AMSET without the carriers' screening of phonons (r²SCAN's bands fitted to HSE06's, with spin-orbit coupling) gives CsPbAs in P63mc, No. 186 a hole mobility at p = 10¹⁹ cm⁻³ and 600 K (AMSET) of 48 cm2/V·s.

AMSET without the carriers' screening of phonons (r²SCAN's bands fitted to HSE06's, with spin-orbit coupling) gives CdZnGe2As4 in I-4, No. 82 a hole mobility at p = 10¹⁹ cm⁻³ and 600 K (AMSET) of 103 cm2/V·s.